DFT results

Within HSE06, NiRh4(110) surface (I4/m) (12.5 Å slab) (remark: doubtful: it includes the strain energy of another functional's geometry) is found to have a surface energy of 2.65 J/m².